We ran r²SCAN+rVV10 on the reaction [C2H3O2]* + HfI4 → I* + [C2H3O2]HfI3* at a full inhibitor layer of acetic acid (bound by AcOH → C2H3O2* + ½ H2; 6.7 per nm²) on bare Cu(111) slab (simulation cell cross-section 1.48 nm²) and found that its length of the reacting Hf–O bond in the transition-state structure is 1.93 Å, its length of the reacting Hf–I bond in the transition-state structure is 3.57 Å and its length of the reacting I–Cu bond in the transition-state structure is 2.74 Å.

We ran rev-vdW-DF2//r²SCAN+rVV10 on the etch reaction Mo(s) + 3 Hhfac(g) → Mo(hfac)3(g) + 1.5 H2(g) of bulk Mo in Im-3m (remark: only r2SCAN+rVV10 has a lab check's verdict) and found that its overall reaction energy per atom removed is -0.81 eV.

When tetrakis(ethylmethylamido)hafnium adsorbed on a full inhibitor layer of acetic acid (bound by AcOH + OH* → C2H3O2* + H2O; 3.4 per nm²) on OH-terminated amorphous SiO₂ (4.1 OH nm⁻²) (simulation cell cross-section 1.45 nm²) is calculated with r²SCAN+rVV10 (remark: not checked against measurements; one patch of a glass that a learned potential made; the slab has a lower form), the E_ads of the molecule (negative = bound) is -1.02 eV.

When the reaction La* + 3 F* + Si(CH3)3(OCH3)(g) → La vacancy + LaF2(OCH3)(g) + SiF(CH3)3(g) at a top La atom (originally bonded to 9 F) on LaF3(0001) (1.33 nm² cell) is calculated with rev-vdW-DF2//r²SCAN+rVV10 (remark: r2SCAN+rVV10 missed its lab check on which materials etch), the overall reaction energy per atom removed is 5.42 eV.